PBEsol on r2SCAN geometries run on TaTiN2 (I41/amd, #141), Vac_{N}-mediated Fe_{N} diffusion, an ordered alloy (remark: the same calculation in r2SCAN missed its lab check) finished: diffusion activation energy at constant vacancy concentration = 1.64 eV
ωB97M-V/C-PCM//B3LYP-D4 run on OH⁻-induced splitting of Si(OH)2F-OSiH3 (SiO2 model cluster) at its Si–O bond under aqueous conditions, 6 further explicit waters, etchant at 1 mol/L, associative path (remark: this method missed its lab check; the change with temperature is unreliable) finished: log10 of the per-bond transition state theory rate in s⁻¹ at 80 °C in 1 M etchant = 4.2